Formula & Symmetry & System & Functional & Remark & EA [eV] \\
\hline
CaHfO8V2(100) surface & I-4m2, #119 & 3.5 Å thick & r²SCAN & - & 4.4 \\
BeTlCl3 & C2/m & (001) surface, 10.5 Å film & LDA & - & 3.0 \\
CuLaO3(110) surface & Pbcm, #57 & 7.6 Å thick & r²SCAN+D3(BJ) & - & 3.6 \\
Te2SeO7 & Pmn21 & sheet, 2 layers & PBEsol+D3 & - & 4.6 \\
F2O6P2Zr & P-3m1, #164 & free-standing 2D crystal, 1L nanosheet & r²SCAN-L & - & 3.4 \\
delafossite copper aluminum dioxide(11-20) surface & R-3m, #166 & 7.1 Å thick & r²SCAN & - & 2.8 \\
Hg3STe2(100) surface & Cmc2_1, #36 & 13.4 Å thick & LDA & - & 4.6 \\
CsNbTe4Tl2(100) surface & I-42m, #121 & 20.5 Å thick & HSE & - & 3.7 \\
InN3Sc2(010) surface & Pmmn, #59 & 4.5 Å thick & WC & - & 2.5 \\
lithium metatitanate (Li2TiO3) & C2/c, #15 & (010) face, 4.3 Å thick & WC & - & 3.7 \\
InGaSe3 & Cmc21 & sheet, 1 layer & r²SCAN+D3(BJ) & - & 4.6 \\
MnSe4SiTl2(100) surface & I-42m, #121 & 11.9 Å thick & r²SCAN & not the ground state & 5.0 \\